Calculated properties

| compound | space group | theory | remark | energy of mixing ΔE_mix (reference states: SrGeO2 and SrPbO2, both in space group Pmmn) [meV atom⁻¹] |
|---|---|---|---|---|
| Sr2PbGeO4 | Pmm2 | DFT-r2SCAN | doubtful: the cell and its end members may not have kept one structure | 0.182 |